Calculated properties

[HSE06 on r2SCAN geometries] amorphous In-Ga-O with In:Ga = 3:1, Ga atom (bonded to 4 O; 3.64 Å from the defect) at an O vacancy (charge +2; the missing O was bonded to 3 In; nearest metals In at 2.2 Å, In at 2.3 Å, In at 2.4 Å, Ga at 3.6 Å and Ga at 3.8 Å) (remark: such values missed their lab check; a learned potential made the glass; includes a lasting rearrangement of the glass; the sign means little, as η is near 1): quadrupole coupling C_Q of ⁷¹Ga = -12.9 MHz
[PBEsol ΔSCF on r2SCAN+rVV10 geometries] bare Mo(110), I atom (bonded to 3 Mo of the surface; one of 4 alike) of reacted SiI4 (split into Si (on Mo) and 4 × I (on Mo)), coverage 0.89 per nm² (remark: not checked against measurements; other products may be lower): core-level I 3d5/2 binding-energy shift (relative to I bonded to Si in gaseous SiI4, after adding the adsorbate-free surface's work function) = -1.66 eV
[ωB97M-V/SMD//B3LYP-D4] the aqueous cleavage of the Si-N bond of SiF2-NH in the ring SiF2NH(SiH2NH) (a cluster model of silicon nitride) by HF with H3O⁺, 3 further explicit waters, etchant at 1 mol/L, its parts already together, associative path (remark: this method missed its lab check; in ωB97M-V/SMD it lies below a neighboring minimum, so is no barrier from that side): Gibbs energy of the first transition state relative to the separated reactants (Si-F forms and H transfer, 25 °C) = 25.0 kJ/mol
[r2SCAN+rVV10 on r2SCAN geometries] one W atom inserted into an a-C:H network containing 36% hydrogen, charge +1, Fermi level at mid-gap, mean over cells' lowest sites (remark: not checked against measurements; the glass is a bond-switching model; the glass settled further in some cells): solution energy (against bulk W) = 4.04 eV, solution energy (against a free W atom) = -4.32 eV
[LAK on r2SCAN geometries] anatase TiO2 (I41/amd) with Cl on 0.781% of the O sites (4.6×10²⁰ cm⁻³), periodic array of neutral dopants, at the undoped r2SCAN lattice, site symmetry m, no spin-orbit coupling (remark: the same calculation in HSE06 missed its lab check; another form is close in energy, and other methods may prefer it): computed change in the band gap (undoped host with as many electrons in jellium) = 0.021 eV, optical effective mass (undoped host with as many electrons in jellium) = 0.802 m_e, unscreened plasma energy (undoped host with as many electrons in jellium) = 0.886 eV
[PBEsol ΔSCF on r2SCAN geometries] zinc-blende GaAs [F-43m], As on Ga's site next to B on Ga's site, charge 0, atom: Ga with 4 As at 2.44 to 2.49 Å, 4.0 Å from the defect (remark: such values missed their lab check, which had only other elements; one k-point can split like atoms by about 0.3 eV): core-level Ga 2p binding-energy shift (relative to the perfect crystal) = 0.08 eV
[DFT-HSE06] hexagonal lanthana, substitutional Cr impurity at the La site, net spin 3 μB at charge 0 and 4 μB at charge -1: mass-weighted displacement ΔQ between the charge states (0/-1) = 9.53 amu^½ Å, largest displacement of an atom between the charge states (0/-1) = 0.92 Å
[ωB97M-V/SMD//B3LYP-D4] H3PO4-induced splitting of Ga(OH)2(H2O)-PH2 (GaP model cluster) at its Ga–P bond under aqueous conditions, 6 further explicit waters, etchant at 1 mol/L, a path on which the metal first binds the new group (remark: this method missed its lab check; in ωB97M-V/SMD it lies below a neighboring minimum, so is no barrier from that side; includes the metal's uptake of water; the metal may hold too few waters): Gibbs energy of the third transition state relative to the separated reactants (Ga-P breaks, 25 °C) = -27.0 kJ/mol
[LDA on r2SCAN+rVV10 geometries] substrate-free HfO2 film with a thickness of 6 cation layers, cut parallel to the (010) plane of the polar Pca21 crystal, polar axis c, 2×1 cell, bare, doped with 1 Si for Hf per 53 Å² cell, dopants in the outermost cation layer at the face with the higher vacuum level before doping (remark: the same calculation in r2SCAN+rVV10 missed its lab check): segregation energy from the film's middle (negative if favorable) = -1.284 eV per Si
[PBE0-D3(BJ)//ωB97X-D3(BJ)] gas-phase ion-pair formation e⁻ + Ru(vtms)(CO)3 → Ru(CO)3⁻ + SiMe3(vinyl)⁺ + e⁻, vtms: vinyltrimethylsilane (remark: not checked against measurements): thermochemical threshold energy at 0 K = 8.83 eV
[rev-vdW-DF2 with HSE06 band edges] zinc-blende ZnSe [F-43m], Re on Zn's site, with the pure elements as reservoirs (remark: not checked against measurements): formation energy with Fermi level in mid gap = 4.38 eV, most stable charge with Fermi level in mid gap = 1 e
[r2SCAN + T-matrix and Boltzmann transport] β-Ga2O3 [C2/m], Na on Ga's site, octahedral Ga site, neutral, 1e20 defects/cm³ (remark: this method missed its lab check; the longest shear waves are probably too slow; rough, as an atom is too loosely held to be harmonic): mean phonon-defect scattering rate (1 THz) = 230 ns⁻¹